Simulation summary

According to PBEsol (partly with r2SCAN force constants) + T-matrix and Boltzmann transport, a substitutional C impurity at the Si site in beta-Si₃N₄ (P6₃/m, hexagonal) (charge -2, C relaxed off the site, no free-carrier scattering, 1e20 defects/cm³, averaged over directions) (remark: the same calculation in r2SCAN missed its lab check on dopants that give free carriers; this method makes the pure crystal's conductivity far too high) has a LTC at 300 K with the defect modelled solely by its mass difference ΔM of 148 W m-1 K-1. At the r2SCAN+rVV10 level, a 4-layer stack of BN in Ab Ba Ac Ca stacking (sites lettered from the bottom, anions in capitals) shows an in-plane lattice constant held at the single-layer value of 2.498 Å. At the r2SCAN ΔSCF level, C on Al's site in wurtzite AlN (P63mc) (charge -1, atom: Al with 4 N at 1.88 to 1.96 Å and 1 C at 2.21 Å, 2.2 Å from the defect) (remark: such values missed their lab check, which had only other elements) shows an E_B(Al 2p) − E_B(Al 2p, perfect crystal) of -0.66 eV, an initial-state term of ΔE_B(Al 2p) (defective minus perfect crystal) of -0.54 eV and a core-hole screening component of the aluminum 2p XPS chemical shift vs. the defect-free crystal of -0.12 eV. At the RPBE//rev-vdW-DF2 level, CCCHCHCC* → CCHCHCC* + C* on Al/Ni-terminated NiAl(110) (remark: not checked against measurements) shows an energy of reaction with all species adsorbed separately of 0.55 eV. At the r2SCAN+rVV10//rev-vdW-DF2 level, CF₄ adsorbed on the Ir(211) surface (remark: the same calculation in rev-vdW-DF2 missed its lab check on binding energies) shows a harmonic free energy of adsorption at 10 Pa and 200 °C of 0.77 eV, a harmonic free energy of adsorption at 10 Pa and 300 °C of 0.97 eV and a harmonic free energy of adsorption at 10 Pa and 400 °C of 1.17 eV. According to B2GP-PLYP-D3(BJ)//ωB97X-D3(BJ), the dimer-to-monomer reaction (CuCl)2 → CuCl + CuCl in the vapor phase (remark: not checked against measurements) has a D_0 of 2.24 eV. At the r2SCAN level, an Al–H defect pair (Al_Hf–Hᵢ) in ordered Hf₀.₅Zr₀.₅O₂ (Pc, monoclinic) (polar orthorhombic phase, Hf and Zr in alternate (001) planes, charge 0, C1 symmetry, local vibrational mode: the 2nd highest of 2, a bend or wag of H across its bond to O) shows a harmonic wavenumber of 1094 1/cm, a harmonic LVM frequency ω after D-for-H substitution at the defect of 804 1/cm and a harmonic vibrational frequency with ¹⁸O substituted for ¹⁶O at an O site 0.98 Å from the defect H atom of 1092 1/cm. According to scalar-relativistic CCSD(T), an isolated neutral Mn–Ni atom pair (lowest electronic state found, relative to the separate atoms) (remark: not checked against measurements; less sure, as one determinant describes the pair poorly) has an interaction energy at a separation of 0.5 Å of 1138.5 eV, an interaction energy at a separation of 1.4 Å of 9.371 eV, an interaction energy at a separation of 1.6 Å of 2.998 eV and an interaction energy at a separation of 1.8 Å of 0.795 eV. At the rev-vdW-DF2 level, the surface reaction H₂O* + Cl* ⟶ HCl* + OH* on the Ni/Si-terminated NiSi(111) slab (remark: this method missed its lab check; the top lies below the separated reactants or products) shows an activation energy E_a (reference: reactants adsorbed separately) of 0.44 eV. At the ωB97M-V//r2SCAN+rVV10 level, atomic O adsorbed on bare hexagonal La2O3(0001) (coverage 0.83 per nm²) (remark: not checked against measurements) shows a binding energy to the surface (negative if bound) of -2.69 eV and an adsorption energy with respect to 1/2 O₂(g) of -0.02 eV. According to rev-vdW-DF2, the H-transfer step from adsorbed CH₃CCH to the Co(0001) surface, CH₃CCH* → CH₃CC* + H* (remark: this method missed its lab check) has a reaction barrier measured from the adsorbed reactant of 0.89 eV and a transition-state energy relative to the gas-phase reactant of -1.92 eV. At the RPBE//r2SCAN+rVV10 level, bis(ethylcyclopentadienyl)ruthenium adsorbed on bare Mo(110) (1.12 nm² cell) (remark: not checked against measurements; the adsorbed molecule has a nearly broken bond) shows an energy change on adsorption of the intact molecule (negative if bound) of 0.01 eV. According to a collision-limit estimate on CCSD(T)//PBE0-D3(BJ), the gas-phase reaction Ta(nPr)F4 → TaF4 + nPr (remark: not checked against measurements) has a log10(k∞,max/s⁻¹) at 200 °C of -11.4, a log10(k∞,max/s⁻¹) at 300 °C of -6.0 and a log10(k∞,max/s⁻¹) at 400 °C of -2.2. At the LAK on r2SCAN geometries level, an O atom (bonded to 3 In and 1 Ga; 2.47 Å from the defect) at interstitial H (charge +1; as a hydroxyl; nearest metals In at 2.5 Å, In at 2.6 Å, In at 2.7 Å, In at 2.9 Å and In at 3.1 Å) in amorphous phase of In-Ga-Zn-O with 10:1:1 cation stoichiometry (remark: such values missed their lab check; a learned potential made the glass; includes a lasting rearrangement of the glass) shows a ¹⁷O quadrupole coupling constant (C_Q) of 2.54 MHz. According to r2SCAN + Boltzmann transport with electron-phonon scattering, B19 Mg₀.₅Cd₀.₅ (axes b < a < c) (remark: this method missed its lab check) has a ρ_ph along the a axis at 295 K of 6.49 micro-ohm cm, a phonon-limited electrical resistivity along b at 295 K of 5.25 micro-ohm cm, an electrical resistivity due to phonon scattering at 295 K, current along c of 7.78 micro-ohm cm, a 295 K lattice-scattering resistivity ρ_ph (harmonic mean over the three principal axes) of 6.34 micro-ohm cm and an electron mean free path λ at 295 K, from the ρλ product and the phonon-limited resistivity of 20.2 nm. According to rev-vdW-DF2//r2SCAN+rVV10, the reaction Sn(NMe2)* + F* + HNMe2(g) → Sn(NMe2)2* + HF(g) at a top Sn atom (originally bonded to 6 F) on (001) facet of SnF₄ (1.65 nm² cell) (remark: not checked against measurements; a state may be metastable) has a ligand-uptake reaction energy of 0.31 eV.